Simulation summary

We ran r²SCAN on tetragonal TiLi₂GeO₅ in P4/nmm, No. 129 and found that its main component Vzz of the EFG tensor at Li is 0.26 ×10²¹ V/m², its EFG asymmetry parameter η at the Li site is 0.13, its magnitude of the Li quadrupole coupling constant is 0.252 MHz, its highest zero-field quadrupole resonance frequency of the Li nuclei is 0.126 MHz, its main component Vzz of the EFG tensor at Ti is 1.54 ×10²¹ V/m² and its EFG asymmetry parameter η at the Ti site is 0.00.
We ran r²SCAN on rhombohedral Al₄AgYGe₂ in R3̄m, No. 166 and found that its reflectivity for light of wavelength 450 nm is 52 %, its reflectivity for light of wavelength 550 nm is 54 %, its reflectivity for light of wavelength 633 nm is 49 % and its reflectivity for light of wavelength 650 nm is 49 %.
When LiCoFeO4 in Imma is calculated with r2SCAN+U, the minimum iron–oxygen bond distance d_min is 1.86 Å, the minimum cobalt–oxygen bond distance d_min is 1.91 Å and the minimum lithium–oxygen bond distance d_min is 1.92 Å.
When cubic InPt₄Sm in F4̄3m, No. 216 is calculated with r²SCAN, the reflectivity for light of wavelength 450 nm is 59 %, the reflectivity for light of wavelength 550 nm is 60 %, the reflectivity for light of wavelength 633 nm is 56 % and the reflectivity for light of wavelength 650 nm is 55 %.